Relaxed structures from a DFT study of interstitial H near the interface of Si3N4 on the polar faces of Al0.25Ga0.75N

They can include metastable forms and reference structures, such as a clean host or a free molecule. Learned potentials proposed many of the starting structures, and made any amorphous part.

A periodic cell (Al20Ga55H22N146Si50, charge -1), relaxed in r2SCAN:
293
Lattice="11.4786 0 0 -0.4415 11.4701 0 -0.3003 -0.2072 23.7841" pbc="T T T"
H 7.264 10.361 0.022
N 10.166 1.222 0.481
N 0.032 6.648 0.541
N 9.168 4.423 0.685
N 6.976 2.002 0.812
N 0.738 3.542 0.844
N 6.078 5.044 0.771
N 10.531 9.671 0.832
N 4.337 11.074 0.758
N 3.865 2.789 0.908
N 8.283 7.38 0.914
N 5.234 8.053 0.911
N 2.103 8.928 0.857
N 3.085 5.844 0.956
N 7.466 10.441 1.009
N 1.497 0.409 1.243
Ga 8.722 2.514 1.244
Ga 10.114 7.856 1.333
Al 9.245 10.985 1.322
Ga 6.525 0.295 1.433
Ga 3.309 0.901 1.359
Al 0.33 1.732 1.415
Ga 5.679 3.219 1.421
Ga 2.584 4.124 1.448
Ga 10.945 4.892 1.401
Ga 7.816 5.581 1.437
Al 4.755 6.283 1.447
Ga 1.777 7.074 1.383
Ga 6.974 8.652 1.534
Ga 3.894 9.351 1.487
Al 0.785 10.154 1.482
N 9.216 10.953 3.245
N 0.301 1.82 3.326
N 8.768 2.531 3.264
N 10.945 4.872 3.316
N 10.078 7.849 3.297
N 6.516 0.215 3.382
N 3.485 0.958 3.365
N 5.654 3.337 3.385
N 2.559 4.074 3.41
N 7.809 5.558 3.367
N 4.815 6.34 3.377
N 1.722 7.117 3.384
N 6.936 8.626 3.448
N 3.883 9.328 3.419
N 0.831 10.033 3.38
Ga 1.656 0.458 3.818
Ga 6.98 2.026 3.933
Al 3.033 5.836 3.922
Ga 10.067 1.261 3.965
Ga 3.882 2.752 3.966
Ga 0.79 3.556 3.984
Ga 9.188 4.3 3.95
Al 6.075 5.068 3.979
Ga -0.049 6.627 3.995
Ga 8.313 7.349 3.974
Al 5.204 8.091 4.008
Al 2.131 8.852 4.014
Ga 10.518 9.65 3.95
Ga 7.441 10.446 3.969
Ga 4.321 11.158 4.025
N 1.677 0.468 5.859
N 10.077 1.235 5.916
N 6.977 1.965 5.911
N 3.882 2.758 5.924
N 0.765 3.563 5.939
N 9.242 4.31 5.907
N 6.097 5.054 5.867
N 2.991 5.854 5.855
N 8.324 7.367 5.915
N 5.183 8.138 5.893
N 2.16 8.855 5.914
N 10.515 9.657 5.899
N 7.41 10.462 5.926
N -0.042 6.569 5.95
N 4.358 11.135 5.986
Al 6.533 0.22 6.528
Ga 3.43 0.968 6.539
Ga 0.381 1.741 6.54
Ga 8.747 2.51 6.518
Ga 5.653 3.264 6.525
Ga 2.564 4.058 6.519
Al 10.971 4.813 6.529
Ga 7.863 5.565 6.498
Ga 4.764 6.33 6.516
Al 1.712 7.101 6.495
Ga 10.101 7.88 6.537
Ga 6.967 8.651 6.503
Al 3.886 9.375 6.524
Ga 0.823 10.163 6.53
Ga 9.195 10.923 6.551
N 6.529 0.22 8.436
N 10.983 4.797 8.425
N 7.82 5.559 8.436
N 1.719 7.099 8.386
N 3.918 9.334 8.416
N 3.413 1.005 8.517
N 0.412 1.704 8.524
N 8.75 2.51 8.462
N 5.623 3.289 8.49
N 2.606 4.012 8.485
N 4.822 6.322 8.479
N 10.099 7.914 8.48
N 6.939 8.63 8.45
N 0.84 10.197 8.516
N 9.203 10.919 8.503
Ga 9.192 4.318 9.031
Al 6.1 5.036 9.047
Ga -0.045 6.607 9.029
Ga 8.308 7.364 9.016
Al 5.217 8.096 9.029
Ga 10.083 1.242 9.105
Ga 6.972 2.003 9.088
Al 3.891 2.758 9.095
Ga 0.836 3.519 9.125
Ga 3.015 5.818 9.088
Ga 2.147 8.864 9.106
Ga 7.419 10.413 9.084
Ga 4.3 11.141 9.059
Al 1.711 0.457 9.16
Ga 10.556 9.698 9.186
N 6.126 5.002 10.941
N 8.341 7.382 10.925
N 5.209 8.091 10.916
N 3.899 2.764 10.996
N 9.191 4.316 10.955
N 2.962 5.844 11.035
N -0.019 6.644 10.951
N 7.427 10.413 11.046
N 4.259 11.052 11.002
N 1.683 0.454 11.088
N 10.066 1.298 11.052
N 7.036 1.983 11.061
N 0.815 3.496 11.129
N 2.178 8.808 11.077
N 10.557 9.756 11.209
Ga 10.966 4.867 11.525
Ga 4.781 6.276 11.549
Ga 6.46 0.17 11.586
Al 0.349 1.708 11.649
Al 8.783 2.58 11.575
Ga 5.665 3.229 11.624
Ga 7.857 5.621 11.584
Ga 10.097 7.902 11.601
Ga 6.982 8.598 11.562
Al 3.926 9.271 11.604
Ga 3.47 0.97 11.707
Al 1.669 7.073 11.674
Ga 2.602 4.058 11.776
Ga 9.13 11.027 11.752
Ga 0.943 10.118 11.865
H 0.227 1.508 13.226
H 3.704 1.12 13.282
N 6.096 0.011 13.418
N 8.946 2.944 13.382
N 5.009 6.112 13.444
N 6.985 8.28 13.448
N 10.796 5.199 13.452
N 8.076 5.767 13.5
N 1.397 7.147 13.545
N 9.996 7.814 13.494
N 2.955 4.276 13.648
N 4.062 8.693 13.553
N 5.58 3.142 13.719
N 9.028 -0.007 13.796
N 1.58 9.825 13.81
H 6.553 3.393 13.929
H -0.014 4.531 13.87
Si 9.151 4.563 13.935
Si 8.399 7.412 14.007
Si 5.493 7.618 14.039
H 4.262 9.626 13.951
Si -0.209 6.838 14.116
Si 4.558 4.658 14.2
H 0.45 2.646 14.29
Si 2.388 8.337 14.316
H 9.327 10.966 14.347
Si 5.614 1.344 14.451
Si 6.962 11.181 14.478
Si 8.848 1.718 14.56
N 0.558 3.386 14.997
N 7.27 1.383 15.136
Si 2.18 3.897 15.113
Si 0.904 10.598 15.105
N 1.533 0.801 15.36
N 10.678 10.643 15.526
N 9.209 4.315 15.602
N 3.381 2.737 15.693
N 5.696 7.649 15.748
N 8.471 7.85 15.712
N 4.667 0.464 15.766
N 10.106 1.832 15.757
N 6.595 10.174 15.778
N 4.715 4.843 15.925
N -0.377 6.788 15.866
Si 10.625 3.453 16.026
N 2.81 8.034 16.003
Si -0.091 0.803 16.128
Si 3.03 1.177 16.131
H 9.05 5.107 16.211
N 1.956 5.252 16.234
Si 7.041 8.586 16.289
Si 4.378 7.921 16.744
N 1.294 10.017 16.745
Si 4.557 3.352 16.821
Si 9.813 7.579 16.751
Si 5.281 10.865 16.781
H 6.464 2.09 16.916
Si 3.45 5.396 17.041
Si 0.51 5.749 17.003
Si -0.357 10.195 17.148
N 4.253 9.568 17.363
N 11.086 4.205 17.465
Si 2.52 9.163 17.453
N 5.723 2.384 17.557
H 6.83 6.035 17.695
N 2.581 1.351 17.769
N 10.31 8.913 17.788
N -0.133 0.315 17.852
N 9.415 6.426 17.944
N 4.066 6.693 17.948
N 6.861 0.129 18.02
N 3.506 4.008 18.032
N 7.092 8.767 17.997
H 2.01 0.624 18.171
N 0.623 6.748 18.436
H 8.711 2.149 18.591
Si 7.944 5.983 18.655
Si 7.377 10.365 18.726
Si 2.712 2.725 18.776
Si 10.071 3.885 18.908
Si 5.886 1.294 19
N 9.656 2.206 18.959
N 8.37 4.426 19.212
Si 10.59 6.503 19.228
N 2.126 8.85 19.191
Si 10.367 0.684 19.269
N 8.99 10.669 19.345
Si 10.125 9.295 19.493
Si 6.518 8.12 19.562
N 4.977 -0.141 19.74
Si 4.293 6.25 19.678
N 1.373 3.03 19.834
Si 1.622 7.268 19.795
N 3.938 2.246 19.854
N 10.961 4.966 19.927
N 5.426 4.868 20.033
N 2.578 5.859 20.131
N 7.515 6.861 20.098
N 4.912 7.906 20.111
N 6.449 2.456 20.232
N 9.919 7.768 20.167
N 6.667 9.741 20.164
Si 7.111 4.035 20.304
N 2.186 0.33 20.409
N -0.005 9.9 20.434
Si 1.747 10.071 20.446
Si 1.161 4.649 20.485
Si 3.848 0.725 20.616
Si 4.795 9.709 20.646
Si 4.914 3.319 20.668
Si 1.135 1.599 20.908
H -0.371 10.712 20.949
N 10.991 0.939 20.978
Si 8.713 7.369 21.32
N 0.715 7.369 21.414
H 0.178 8.235 21.371
N 3.154 9.867 21.544
Si 7.28 10.078 21.766
N 8.376 0.274 22.001
N 7.333 4.328 22.043
N 4.401 0.987 22.195
N 0.777 4.832 22.192
N 9.552 6.025 22.21
N 8.241 8.744 22.174
H 7.555 0.832 22.268
N 4.461 3.591 22.292
N 5.561 10.092 22.251
Si 9.802 1.266 22.372
N 1.62 2.292 22.386
N 10.094 3.041 22.375
H 5.417 6.109 22.392
Si -0.158 6.243 22.503
Si 8.941 4.406 22.691
Si 5.705 4.715 22.797
Si 4.111 10.842 22.788
Si 0.364 3.348 22.899
Si 3.393 2.168 22.998
H 2.715 0.781 23.477
H 1.865 8.71 23.618
H 10.19 9.441 23.592
H 7.93 7.331 23.687
H 4.963 7.904 23.674

A periodic cell (Al20Ga55H22N146Si50, charge -1), relaxed in r2SCAN:
293
Lattice="11.4786 0 0 -0.4415 11.4701 0 -0.3003 -0.2072 23.7841" pbc="T T T"
H 7.291 10.343 0.029
Al 0.87 10.247 0.442
N 10.206 1.218 0.487
N 0.051 6.644 0.549
N 10.504 9.68 0.649
N 9.181 4.42 0.691
N 2.194 8.86 0.715
N 7 1.99 0.796
N 6.099 5.037 0.78
N 4.319 11.086 0.795
N 3.841 2.723 0.854
N 0.755 3.54 0.854
N 8.324 7.386 0.931
N 5.256 8.055 0.926
N 1.644 0.461 0.98
N 3.108 5.817 0.96
N 7.488 10.438 1.015
Ga 8.751 2.507 1.255
Ga 10.173 7.898 1.34
Al 9.284 10.975 1.318
Ga 6.55 0.284 1.439
Al 0.408 1.695 1.383
Ga 5.695 3.196 1.411
Ga 10.96 4.893 1.412
Ga 1.799 7.076 1.389
Ga 3.365 0.889 1.465
Ga 2.588 4.109 1.469
Ga 7.847 5.59 1.455
Al 4.771 6.282 1.46
Ga 7 8.647 1.547
Ga 3.888 9.341 1.51
N 9.242 10.946 3.232
N 0.364 1.773 3.287
N 8.799 2.525 3.264
N 10.973 4.861 3.324
N 10.115 7.859 3.292
N 6.539 0.213 3.386
N 3.505 0.966 3.399
N 5.671 3.33 3.369
N 2.585 4.066 3.417
N 7.835 5.558 3.379
N 4.836 6.337 3.383
N 1.749 7.121 3.379
N 3.909 9.325 3.431
N 0.882 10.08 3.438
N 6.96 8.623 3.458
Ga 1.682 0.406 3.883
Ga 10.112 1.245 3.947
Ga 7.006 2.021 3.939
Al 3.05 5.84 3.93
Ga 10.605 9.673 3.914
Ga 3.907 2.758 3.997
Ga 0.813 3.526 3.976
Ga 9.213 4.296 3.958
Al 6.097 5.066 3.981
Ga -0.02 6.631 3.994
Ga 8.351 7.359 3.977
Al 5.226 8.089 4.018
Al 2.13 8.883 4.002
Ga 7.477 10.443 3.971
Ga 4.348 11.147 4.041
N 1.704 0.481 5.905
N 10.103 1.233 5.904
N 6.995 1.964 5.913
N 3.905 2.758 5.942
N 0.781 3.554 5.933
N 9.259 4.306 5.911
N 6.114 5.048 5.869
N 3.007 5.847 5.86
N 8.344 7.364 5.918
N 5.204 8.134 5.902
N 2.189 8.842 5.926
N 10.527 9.655 5.9
N 7.428 10.463 5.928
N -0.023 6.567 5.951
N 4.376 11.133 5.997
Al 6.553 0.217 6.535
Ga 8.77 2.503 6.517
Ga 5.676 3.264 6.539
Ga 2.576 4.056 6.528
Al 10.99 4.811 6.527
Ga 7.881 5.565 6.501
Ga 4.781 6.326 6.522
Al 1.731 7.101 6.501
Ga 10.121 7.885 6.537
Ga 6.987 8.65 6.506
Al 3.902 9.368 6.533
Ga 0.84 10.152 6.515
Ga 9.22 10.918 6.548
Ga 3.453 0.968 6.565
Ga 0.397 1.74 6.559
N 6.542 0.218 8.444
N 10.995 4.794 8.427
N 7.83 5.557 8.44
N 1.73 7.094 8.395
N 3.931 9.332 8.427
N 3.429 1.005 8.537
N 0.42 1.705 8.541
N 8.761 2.505 8.463
N 5.635 3.287 8.502
N 2.616 4.009 8.494
N 4.832 6.318 8.485
N 10.11 7.911 8.485
N 6.95 8.628 8.456
N 0.851 10.195 8.52
N 9.214 10.919 8.507
Ga 9.203 4.314 9.032
Ga -0.035 6.606 9.034
Ga 8.319 7.363 9.019
Al 5.226 8.093 9.036
Ga 10.092 1.238 9.115
Ga 6.984 2 9.097
Al 3.902 2.758 9.109
Ga 0.845 3.519 9.137
Al 6.11 5.035 9.055
Ga 3.025 5.816 9.098
Ga 2.154 8.864 9.11
Ga 7.432 10.411 9.089
Ga 4.313 11.138 9.071
Al 1.721 0.453 9.167
Ga 10.569 9.697 9.186
N 8.342 7.382 10.93
N 5.209 8.087 10.925
N 3.904 2.767 11.012
N 9.195 4.312 10.957
N 6.129 5.002 10.951
N 2.965 5.842 11.048
N -0.017 6.643 10.959
N 4.264 11.049 11.015
N 1.689 0.454 11.101
N 10.069 1.296 11.063
N 7.039 1.98 11.072
N 0.819 3.496 11.14
N 2.178 8.807 11.086
N 7.43 10.411 11.055
N 10.56 9.755 11.216
Ga 10.967 4.866 11.53
Ga 6.465 0.166 11.598
Al 8.786 2.578 11.583
Ga 5.67 3.23 11.638
Ga 7.861 5.619 11.584
Ga 4.783 6.272 11.564
Ga 10.097 7.903 11.606
Ga 6.981 8.596 11.569
Al 3.925 9.267 11.612
Ga 3.477 0.969 11.716
Al 0.354 1.707 11.658
Al 1.669 7.073 11.683
Ga 2.603 4.059 11.791
Ga 9.132 11.024 11.76
Ga 0.944 10.118 11.875
H 0.232 1.51 13.237
H 3.729 1.127 13.296
N 6.089 0.005 13.43
N 8.935 2.942 13.39
N 10.787 5.197 13.456
N 8.066 5.764 13.5
N 5.001 6.107 13.463
N 9.982 7.813 13.5
N 6.968 8.277 13.455
N 1.387 7.151 13.556
N 4.048 8.691 13.565
N 5.57 3.142 13.736
N 2.947 4.272 13.667
N 9.015 -0.006 13.812
N 1.571 9.831 13.828
H -0.023 4.532 13.877
Si 9.141 4.562 13.938
H 6.542 3.391 13.954
Si 8.382 7.409 14.007
H 4.252 9.625 13.959
Si -0.222 6.838 14.118
Si 5.477 7.618 14.052
Si 4.549 4.655 14.222
H 0.439 2.649 14.299
Si 2.374 8.342 14.332
H 9.317 10.971 14.362
Si 5.594 1.339 14.454
Si 6.95 11.182 14.495
Si 8.831 1.719 14.57
N 0.545 3.388 15.008
Si 2.166 3.896 15.13
Si 0.894 10.6 15.126
N 7.253 1.384 15.151
N 1.522 0.803 15.388
N 10.668 10.647 15.534
N 9.195 4.317 15.607
N 3.359 2.736 15.722
N 8.442 7.84 15.713
N 4.649 0.463 15.778
N 10.089 1.835 15.768
N 5.669 7.657 15.763
N 6.577 10.174 15.796
N -0.395 6.782 15.867
Si 10.609 3.455 16.033
N 4.7 4.834 15.955
N 2.79 8.046 16.022
Si -0.109 0.806 16.141
Si 3.015 1.175 16.159
H 9.033 5.108 16.215
N 1.943 5.251 16.253
Si 7.02 8.582 16.302
Si 9.788 7.571 16.74
Si 4.35 7.932 16.759
N 1.275 10.017 16.773
Si 5.255 10.863 16.789
H 6.418 2.071 16.938
Si 4.529 3.345 16.851
Si 0.492 5.751 17.01
Si 3.433 5.393 17.066
Si -0.378 10.199 17.161
N 4.232 9.577 17.401
N 11.068 4.205 17.474
Si 2.493 9.168 17.505
N 5.69 2.372 17.592
H 6.806 6.036 17.699
N 2.592 1.345 17.809
N 10.261 8.91 17.759
N -0.161 0.32 17.857
N 9.392 6.423 17.94
N 6.834 0.124 18.033
N 4.045 6.701 17.963
N 7.07 8.764 18.014
N 3.481 4.002 18.066
H 2.06 0.597 18.23
N 0.6 6.752 18.44
H 8.742 2.132 18.527
Si 7.923 5.984 18.655
Si 7.351 10.363 18.736
Si 2.665 2.727 18.813
Si 10.06 3.879 18.918
Si 5.903 1.281 19.023
N 9.644 2.2 18.991
N 8.352 4.423 19.206
Si 10.564 6.508 19.225
N 2.109 8.85 19.24
Si 10.363 0.674 19.288
N 8.952 10.674 19.344
Si 10.07 9.284 19.451
Si 6.494 8.121 19.581
Si 4.266 6.279 19.689
N 4.981 -0.055 19.823
N 1.291 3.022 19.84
Si 1.597 7.274 19.803
N 10.928 4.977 19.935
N 3.808 2.296 19.997
N 5.417 4.901 20.028
N 2.553 5.86 20.138
N 7.492 6.856 20.106
N 4.892 7.918 20.138
N 6.397 2.479 20.242
N 9.887 7.768 20.159
N 6.634 9.751 20.179
Si 7.106 4.046 20.308
N -0.066 9.917 20.302
N 2.137 0.31 20.407
Si 1.121 4.652 20.481
Si 4.889 3.368 20.628
Si 1.669 10.052 20.555
Si 3.769 0.73 20.675
Si 4.785 9.744 20.672
Si 1.123 1.587 20.937
H -0.454 10.627 20.932
N 10.979 0.939 21.012
Si 8.695 7.371 21.322
N 0.689 7.376 21.41
H 0.147 8.239 21.378
N 3.181 9.88 21.545
Si 7.266 10.101 21.776
N 8.376 0.287 22.027
N 7.35 4.326 22.046
N 0.772 4.839 22.193
N 9.549 6.037 22.223
N 8.215 8.751 22.168
N 4.51 3.649 22.284
N 5.553 10.159 22.277
H 7.573 0.821 22.382
N 4.08 0.945 22.351
Si 9.814 1.264 22.387
N 1.67 2.309 22.411
N 10.112 3.047 22.39
H 5.473 6.143 22.402
Si -0.16 6.254 22.516
H 0.748 10.045 22.573
Si 8.962 4.412 22.701
Si 5.767 4.754 22.812
Si 4.07 10.832 22.831
Si 3.425 2.412 22.92
Si 0.375 3.361 22.916
H 2.14 8.451 23.522
H 9.824 9.34 23.476
H 7.965 7.325 23.704
H 4.981 7.908 23.689

A periodic cell (Al20Ga55H22N146Si50, charge -1), relaxed in r2SCAN:
293
Lattice="11.4786 0 0 -0.4415 11.4701 0 -0.3003 -0.2072 23.7841" pbc="T T T"
H 7.254 10.415 0.036
N 10.211 1.22 0.481
N 0.046 6.651 0.538
N 9.184 4.44 0.683
N 7.024 2.031 0.811
N 3.83 2.73 0.842
N 0.755 3.543 0.837
N 6.089 5.049 0.777
N 10.567 9.711 0.842
N 8.309 7.402 0.925
N 5.255 8.068 0.942
N 4.405 11.195 0.928
N 1.665 0.435 1.002
N 3.103 5.832 0.966
N 2.077 8.908 0.958
N 7.479 10.464 1.021
Ga 8.768 2.535 1.249
Ga 10.147 7.882 1.33
Al 9.255 10.998 1.32
Al 0.423 1.699 1.358
Ga 5.689 3.209 1.399
Ga 2.591 4.113 1.447
Ga 10.961 4.897 1.394
Ga 7.836 5.6 1.44
Ga 1.785 7.06 1.411
Ga 6.571 0.343 1.483
Ga 3.4 0.918 1.481
Al 4.768 6.3 1.458
Ga 6.993 8.673 1.544
Ga 3.908 9.399 1.477
Al 0.832 10.22 1.473
N 9.238 10.961 3.245
N 0.362 1.782 3.281
N 8.805 2.543 3.268
N 10.972 4.871 3.312
N 10.109 7.865 3.298
N 6.56 0.243 3.431
N 3.495 0.984 3.433
N 5.667 3.344 3.368
N 2.582 4.077 3.407
N 7.831 5.571 3.369
N 4.83 6.35 3.384
N 1.738 7.125 3.406
N 3.903 9.344 3.441
N 0.858 10.105 3.373
N 6.958 8.642 3.46
Ga 1.689 0.476 3.934
Ga 10.106 1.266 3.949
Ga 7.012 2.05 3.95
Al 3.049 5.846 3.93
Ga 10.547 9.67 3.946
Ga 3.909 2.78 4.001
Ga 0.812 3.543 3.965
Ga 9.211 4.313 3.951
Al 6.093 5.079 3.974
Ga -0.031 6.629 4
Ga 8.336 7.366 3.974
Al 5.219 8.106 4.012
Al 2.149 8.879 4.005
Ga 7.47 10.458 3.986
Ga 4.359 11.164 4.038
N 1.695 0.481 5.911
N 10.102 1.245 5.906
N 6.995 1.984 5.923
N 3.901 2.773 5.946
N 0.779 3.563 5.926
N 9.259 4.32 5.906
N 6.113 5.061 5.863
N 3.005 5.858 5.859
N 8.341 7.376 5.915
N 5.199 8.146 5.899
N 2.168 8.868 5.912
N 10.537 9.667 5.897
N 7.432 10.47 5.941
N -0.03 6.574 5.953
N 4.376 11.148 6
Al 6.553 0.232 6.533
Ga 8.769 2.519 6.519
Ga 5.674 3.28 6.541
Ga 2.573 4.068 6.529
Al 10.987 4.818 6.526
Ga 7.878 5.574 6.497
Ga 4.78 6.337 6.517
Al 1.726 7.111 6.492
Ga 10.115 7.889 6.537
Ga 6.982 8.658 6.507
Al 3.9 9.383 6.523
Ga 3.46 0.981 6.564
Ga 0.389 1.757 6.564
Ga 0.836 10.162 6.552
Ga 9.217 10.933 6.553
N 6.541 0.228 8.44
N 10.994 4.8 8.422
N 7.829 5.564 8.434
N 1.728 7.105 8.383
N 3.926 9.339 8.415
N 3.425 1.014 8.531
N 0.419 1.713 8.537
N 8.761 2.514 8.461
N 5.633 3.297 8.5
N 2.612 4.017 8.491
N 4.83 6.325 8.478
N 10.108 7.922 8.479
N 6.948 8.635 8.452
N 0.849 10.203 8.528
N 9.216 10.926 8.503
Ga 9.201 4.323 9.028
Ga -0.037 6.613 9.025
Ga 8.317 7.37 9.015
Al 5.224 8.1 9.028
Ga 10.09 1.246 9.114
Ga 6.982 2.009 9.092
Al 3.9 2.768 9.107
Ga 0.844 3.528 9.137
Al 6.109 5.044 9.052
Ga 3.023 5.825 9.09
Ga 2.157 8.867 9.108
Ga 7.43 10.418 9.084
Ga 4.311 11.145 9.062
Al 1.721 0.465 9.17
Ga 10.562 9.703 9.193
N 9.193 4.318 10.95
N 6.128 5.007 10.944
N -0.019 6.646 10.946
N 8.343 7.386 10.922
N 5.209 8.091 10.913
N 3.902 2.772 11.006
N 2.963 5.846 11.037
N 7.43 10.415 11.045
N 4.26 11.055 11.002
N 1.687 0.461 11.094
N 10.068 1.3 11.056
N 7.037 1.986 11.063
N 0.817 3.5 11.135
N 2.18 8.809 11.074
N 10.558 9.76 11.21
Ga 10.965 4.87 11.524
Ga 6.463 0.172 11.586
Al 8.784 2.583 11.573
Ga 5.669 3.236 11.634
Ga 7.859 5.625 11.578
Ga 4.781 6.276 11.555
Ga 10.098 7.906 11.6
Ga 6.98 8.6 11.559
Al 3.927 9.273 11.602
Ga 3.476 0.974 11.71
Al 0.35 1.711 11.654
Al 1.667 7.075 11.669
Ga 2.601 4.063 11.787
Ga 9.128 11.029 11.76
Ga 0.945 10.121 11.861
H 0.223 1.509 13.229
H 3.724 1.128 13.288
N 6.084 0.004 13.413
N 8.936 2.943 13.377
N 10.787 5.196 13.447
N 6.971 8.275 13.44
N 8.068 5.767 13.49
N 4.997 6.106 13.451
N 1.384 7.152 13.536
N 9.986 7.813 13.49
N 4.055 8.693 13.544
N 5.569 3.143 13.723
N 2.94 4.277 13.659
N 9.014 -0.008 13.792
N 1.575 9.836 13.79
H 6.54 3.394 13.944
H -0.024 4.53 13.87
Si 9.14 4.562 13.928
H 4.258 9.625 13.944
Si 8.387 7.411 13.998
Si 5.481 7.614 14.038
Si -0.22 6.834 14.11
Si 4.544 4.654 14.216
H 0.433 2.652 14.289
Si 2.378 8.342 14.298
H 9.317 10.973 14.35
Si 5.593 1.338 14.442
Si 6.948 11.178 14.476
Si 8.83 1.716 14.553
N 0.54 3.389 14.999
N 7.253 1.38 15.13
Si 2.166 3.888 15.125
Si 0.885 10.615 15.075
N 1.519 0.814 15.359
N 10.658 10.655 15.495
N 9.185 4.312 15.594
N 3.373 2.732 15.697
N 5.681 7.641 15.746
N 8.453 7.846 15.699
N 4.653 0.459 15.762
N 10.084 1.831 15.753
N 6.575 10.162 15.767
N 4.698 4.829 15.945
N -0.395 6.768 15.856
Si 10.599 3.449 16.022
N 2.802 8.028 15.977
Si -0.107 0.808 16.123
Si 3.017 1.175 16.139
H 9.025 5.102 16.206
N 1.941 5.228 16.262
Si 7.025 8.579 16.286
Si 9.793 7.565 16.733
Si 4.363 7.907 16.743
N 1.269 10.017 16.695
Si 4.545 3.332 16.837
Si 5.263 10.857 16.774
H 6.447 2.07 16.893
Si 0.479 5.723 17.001
Si 3.434 5.363 17.073
Si -0.38 10.189 17.115
Si 2.484 9.142 17.388
N 4.227 9.564 17.361
N 11.047 4.193 17.464
N 5.731 2.378 17.557
H 6.785 6.035 17.689
N -0.16 0.303 17.834
N 2.601 1.352 17.781
N 10.286 8.904 17.754
N 9.374 6.421 17.923
N 4.042 6.684 17.943
N 6.879 0.121 17.991
N 7.074 8.755 17.995
N 3.51 3.969 18.067
H 2.07 0.607 18.202
N 0.569 6.703 18.43
H 8.745 2.118 18.451
Si 7.907 5.983 18.639
Si 7.369 10.352 18.712
Si 2.698 2.697 18.84
Si 10.036 3.872 18.908
Si 5.96 1.3 18.991
N 9.625 2.189 18.958
N 2.017 8.811 19.064
N 8.334 4.424 19.192
Si 10.536 6.489 19.217
Si 10.352 0.672 19.263
N 8.968 10.661 19.33
Si 10.082 9.281 19.454
Si 6.483 8.112 19.568
Si 4.266 6.275 19.677
N 5.051 0.02 19.763
N 1.28 3.043 19.806
Si 1.578 7.26 19.753
N 10.897 4.962 19.937
N 5.394 4.881 20.04
N 3.768 2.245 20.072
N 2.544 5.861 20.106
N 7.486 6.849 20.095
N 9.878 7.763 20.148
N 4.883 7.911 20.101
N 6.411 2.49 20.219
N 6.645 9.746 20.153
Si 1.673 10.094 20.249
N 2.067 0.351 20.269
Si 7.082 4.069 20.299
N -0.055 9.884 20.372
Si 1.109 4.656 20.456
Si 4.881 3.317 20.629
Si 4.801 9.82 20.579
Si 3.74 0.57 20.692
Si 1.105 1.613 20.885
H -0.401 10.685 20.914
N 10.961 0.942 20.984
N 3.145 10.068 21.141
Si 8.683 7.373 21.317
H 0.163 8.249 21.346
N 0.696 7.379 21.39
Si 7.223 10.083 21.777
N 8.357 0.274 22.024
N 7.342 4.339 22.041
N 0.767 4.837 22.176
N 9.546 6.042 22.216
N 8.19 8.74 22.171
N 5.505 10.153 22.225
H 7.548 0.824 22.337
N 4.535 3.577 22.299
N 3.97 0.812 22.397
Si 9.795 1.261 22.364
N 1.641 2.284 22.392
N 10.097 3.044 22.381
H 5.413 6.112 22.393
Si -0.161 6.257 22.493
Si 8.954 4.419 22.687
Si 5.749 4.734 22.805
Si 3.418 2.341 22.899
Si 0.367 3.355 22.893
Si 3.993 10.673 22.928
H 3.366 9.354 23.233
H 10.245 9.492 23.601
H 7.951 7.364 23.697
H 4.967 7.932 23.705
H 1.84 8.699 23.722
